DFT-LDA run on tungsten trisulfide (Pm3̄m, no. 221) (remark: doubtful: it includes the strain energy of another functional's geometry) finished: energy relative to the P4/nmm structure = 27.24 meV/atom
rVV10 run on WMoTe4 (P-6m2), +1.6% uniaxial strain along [1-100] (remark: without LO-TO splitting) finished: highest zone-center phonon = 270 cm-1
GGA-PBEsol run on GaBNP (P3m1), on the lattice of InBNP finished: bulk modulus = 73 GPa
GGA-PBE run on TiSi₂N₄ (I4̄2d, no. 122) finished: volume = 10.8 Å³/atom